| Crystal | Case | Theory | Remark | Mean NN distance dNN of Ti [angstrom] | Magnitude of the Ti off-centring from the lattice site [angstrom] | Mean bond distance between the atom to be replaced and its first neighbours in the perfect host crystal [angstrom] |
|---|---|---|---|---|---|---|
| Ti-doped 2H-MoS₂ (P63/mmc) with 4.17% of Mo sites substituted (7.7×10²⁰ cm⁻³) | bulk layered crystal, periodic array of neutral dopants, at the undoped r2SCAN+rVV10 lattice, site symmetry -6m2 | r²SCAN+rVV10 | not checked against measurements | 2.411 | 0.00 | 2.405 |